Calculated properties

formula, space group, system, theory, remark, result
gas-phase reaction Zr(SiH3)(OMe)3 → Zr(SiH3)(OMe)2 + OMe, -, -, a collision-limit estimate on ωB97M(2)//PBE0-D3(BJ), not checked against measurements, upper-limit estimate of log10(k∞ / s⁻¹) at T = 200 °C -36.4; upper-limit estimate of log10(k∞ / s⁻¹) at T = 300 °C -26.6; upper-limit estimate of log10(k∞ / s⁻¹) at T = 400 °C -19.8
InGaZnO₄, No. 10, "N_O–Zn_Ga pair, Ga and Zn ordered in rows, charge +1, spin 1/2, on the O site with 2 Ga and 2 Zn at a mean 1.99 Å, about Cs symmetry, nucleus: Zn with 4 O at 1.98 to 2.20 Å and 1 N at 2.20 Å, 2.2 Å from the atom with the most spin, mean of 2 alike", DFT-HSE06, this charge is never the stable one; the isotropic part lacks core polarization, isotropic hyperfine coupling constant of ⁶⁷Zn 11.9 MHz; axial component (A∥ − A_iso)/2 of the ⁶⁷Zn hyperfine tensor 3.71 MHz
isolated neutral Ne–Ti diatomic system, -, "lowest electronic state found, positive if the Ti end is positive", scalar-relativistic r2SCAN, -, electric dipole moment at an internuclear distance of 1.5 Å -1.88 D; electric dipole moment at an internuclear distance of 1.6 Å -1.82 D; electric dipole moment at an internuclear distance of 1.8 Å -2.40 D; electric dipole moment at an internuclear distance of 2 Å -1.87 D; electric dipole moment at an internuclear distance of 2.2 Å -1.46 D; electric dipole moment at an internuclear distance of 2.4 Å -1.13 D
gaseous BH(NH2), -, name: amidohydridoboron, ωB97M-V//ωB97X-D3(BJ), more diffuse functions might bind the anion more; the ion is at best metastable, B-centred 2p character of the orbital holding the additional electron in the structurally relaxed anion 57 %; B-centred 2s character of the orbital holding the additional electron in the structurally relaxed anion 24 %; H-centred 1s character of the orbital holding the additional electron in the structurally relaxed anion 7 %; contribution from outside the free atoms' occupied shells to the extra electron's orbital in the optimised anion 11 %; root-mean-square (RMS) radius of the orbital occupied by the extra electron in the geometry-optimized anion 2.0 angstrom
Au₃Cd, No. 221, -, r2SCAN with spin–orbit coupling, not checked against measurements, ρλ at constant λ 9.04 ×10⁻¹⁶ Ω m²
polar orthorhombic (Pca21) Hf₀.₅Zr₀.₅O₂ with Sr on 3.12% of the cation sites and compensating vacancies on 1.56% of the O sites, -, "(111) film at -1% biaxial strain, one quasi-random Zr16Hf15SrO63 cell", r2SCAN+rVV10, -, Bader charge of Sr (average) 1.59 e; Bader charge of Hf (average) 2.72 e; Bader charge of Zr (average) 2.68 e; Bader charge of O (average) -1.36 e
SiF₄ adsorbate on a substrate-free WSe₂ monolayer, -, "coverage 0.66 per nm², intact", r2SCAN+rVV10, -, "net atoms-in-molecules (Bader) charge on the adsorbate -0.03 e; adsorption-induced change in vacuum level, ΔE_vac 0.02 eV"
second intermediate in the aqueous cleavage of the Si-N bond of Si(NHSiH3)3-NH2 (a cluster model of silicon nitride) by water (helped by ethylenediamine), -, "3 further explicit waters, etchant at 1 mol/L, associative path; at this point: adduct", B3LYP-D4/C-PCM, -, Si-N bond distance (bond to the leaving group) 2.126 angstrom; new Si–O bond length 1.717 angstrom; angle between the newly formed bond and the leaving-group bond 176 degrees
(0001) surface of β-Si₃N₄ with NH₂ and NH coverages of 6.0 and 6.0 nm⁻², -, "Si atom (in C5H13O2Si; bonded to 2 O and C, and to N of the surface) of the adsorbed product of the step N-H* + Si(nPr)(OMe)3 → N-Si(nPr)(OMe)2* + MeOH, coverage 0.67 per nm²", r2SCAN+rVV10, the product may have lower forms, minimum bond distance r_min(Si–O) 1.64 angstrom; longest Si–O bond 1.66 angstrom; r(Si-C) 1.86 angstrom; d(Si–N_surf) 1.70 angstrom; vertical distance above the highest heavy atom of the adsorbate-free surface 1.7 angstrom
TiSi, No. 62, "freestanding 0.5 nm (001) film, 8 atomic layers, both faces Si/Ti-terminated and cut 1.13 Å above the next Si/Ti layer", RPBE on rescaled r2SCAN geometries, -, density of states at the Fermi level 0.737 states/(eV atom)
(101)-oriented alpha-cristobalite SiO₂ with 4.9 Q3 Si-OH surface sites per nm², -, "band of the O-H stretch of OH bonded to Si (2 modes per cell) at the reacting site before the step Hf-O-H* + ZrCl4 → Hf-O-ZrCl3* + HCl (earlier: HfCl4 binds at O-H and loses Cl as HCl, then H2O replaces the grafted group's Cl with OH, releasing HCl (three times)), 1.6 nm² cell", DFT-PBEsol, such values missed their lab check in r2SCAN+rVV10, harmonic band position averaged over modes with intensities as weights 3638 cm⁻¹
gaseous Co(CO)3⁻, -, "singlet, anion of: tricarbonylcobalt", ωB97X-D3(BJ), -, q_Hirshfeld(Co) -0.20 e; Hirshfeld charge per carbonyl ligand -0.27 e
Σ5 (210)[001] symmetric tilt grain boundary in C11b WSi2, -, -, DFT-r2SCAN, -, nearest-neighbour Si–Si spacing (minimum) 2.46 angstrom; nearest-neighbour Si–W spacing (minimum) 2.45 angstrom; nearest-neighbour W–W spacing (minimum) 2.97 angstrom
Er-substituted m-phase ZrO₂ (P21/c) with an Er cation fraction of 6.25% and a compensating O-vacancy fraction of 1.56%, -, "clamped to the polar phase's (001) plane at -2% biaxial strain, in its own lowest orientation, one quasi-random Zr30Er2O63 cell", DFT (LDA), not checked against measurements, "average low-frequency dielectric constant at constant strain 18.2; clamped static out-of-plane κ for the long axis along the film normal and the 2-fold axis in the film plane 15.7; average high-frequency dielectric constant ε∞ 5.23; smallest principal value of εr^S (static) 15.6; intermediate principal low-frequency dielectric constant at constant strain, ionic plus electronic 18.9; largest principal static relative permittivity ε^S 20.0"
[Zn(C₂H₄NO₂)(H₂O)₄]⁺(aq) = [Zn(C₂H₄NO₂)(OH)(H₂O)₃](aq) + H⁺(aq), -, "ligand, in any protonation state: glycinate", DLPNO-CCSD(T)/CBS//B3LYP-D4 plus ωB97M-V/SMD solvation with no outer waters and a literature proton hydration energy, the same calculation in ωB97M-V/SMD missed its lab check; the method's mean absolute error on like measurements is 4.4 log units, acid dissociation constant (pKa) at 25 °C 11.1
"N₂H₄/Si₀.₅Ge₀.₅(100) with OH bonded to the dimer Si and H bonded to the dimer Ge, alternating from side to side along the row", -, "coverage 0.82 per nm², intact", rev-vdW-DF2//r2SCAN+rVV10, not checked against measurements; one random arrangement of the alloy, adsorption energy E_ads (negative = exothermic) -0.77 eV
wurtzite ZnO, P63mc, "Cu on Zn's site next to a vacancy of Zn, charge +1, spin 2, about C1 symmetry, nucleus: O with 3 Zn at 1.90 to 1.91 Å, 3.77 Å from the atom with the most spin", DFT-HSE06, the ground state is unsure; sensitive to the k-mesh, ¹⁷O principal hyperfine coupling constant (smallest in magnitude) 0.11 MHz; ¹⁷O HFC principal value Aii (second largest in magnitude) -0.26 MHz; principal component of A(¹⁷O) with the largest absolute value -8.40 MHz; core-polarisation term of the isotropic ¹⁷O HFCC 2.59 MHz
diamond-cubic Ge, -, "Pb_Ge, in the growth that favours it most, with chemical potentials relative to the elements of 0 eV for Pb and 0 eV for Ge", r2SCAN with HSE06 band edges, an unsure finite-size correction; not checked against measurements, E_form at the VBM (q = 0) 0.93 eV; midgap formation energy 0.93 eV
substitutional chlorine impurity (Cl_O) in amorphous In-Ga-Zn-O of composition In:Ga:Zn = 1:1:2, -, "charge +1, as a chloride ion, with Cl bonded to Ga at 2.30 Å, Zn at 2.49 Å, Zn at 2.56 Å, Zn at 2.80 Å", DFT-r2SCAN, a learned potential made the glass, wavenumber of the highest harmonic normal mode of the defect in a frozen host 262 cm⁻¹; Bader charge on that Cl atom -0.66 e
W, Im-3m, Mo on W's site, DFT-r2SCAN, the same calculation in PBEsol missed its lab check, "trace of the relaxation volume tensor -0.3 Å^3; slope of the defect formation energy versus biaxial strain in the (110) plane (tensile positive) 6 meV/%; strain coefficient of the formation energy for uniaxial stress along [100], tension positive 2 meV/%"
"initially bare GaAs(110), after adsorbing 8.9 Cl per nm²", -, 1.35 nm² cell, r2SCAN+rVV10, "a rebuilt layer, which a real surface needn't reach", "average Bader charge, before surface modification, on surface Ga atoms that receive 1 added Cl 0.72 e; final-state mean Bader charge of surface gallium bonded to 1 added Cl 0.86 e; mean Ga–As back-bond length before modification, for back bonds that stay intact, surface Ga bonded to 1 of the added Cl 2.454 angstrom; average backbond length to As after the modification for surface Ga bound to 1 of the added Cl (intact backbonds only) 2.437 angstrom"
ZrC, No. 225, "V_C×, removed C referred to the pure element", RPBE on rescaled r2SCAN geometries, not checked against measurements, E_form 0.87 eV
"Si DB (Si_3 back-bonded) near SiO₂/Si₀.₇₅Ge₀.₂₅(001), with Si₀.₇₅Ge₀.₂₅ strained to Si", -, "0.8 Å into the Si0.75Ge0.25 from interface 2, total charge 0, reaction: Si-H + H′2 → Si-H′ + HH′", DFT-HSE06, one path at one site in one model; this method missed its lab check, "energy of the reaction's starting structure, taking the isolated uncharged passivated site plus H₂ in vacuum as zero 0.32 eV; transition-state energy relative to the isolated neutral passivated site and gas-phase H₂ 2.78 eV; final-state energy relative to the isolated neutral passivated site and gas-phase H₂ 0.32 eV"
hydroxylated alpha-Al₂O₃ (0001) carrying 15.3 × 10¹⁴ bridging OH/cm², -, "band of the bend of OH bonded to two Al (the highest in wavenumber of 4 such; one mode per cell) at the reacting site after the step O-H* + O-MoF5* → (O)2MoF4* + HF (earlier: MoF6 binds at O-H and loses F as HF), 1.4 nm² cell", rev-vdW-DF2, such values missed their lab check in r2SCAN+rVV10; the product may have lower forms, wave number (harmonic) 1045 cm⁻¹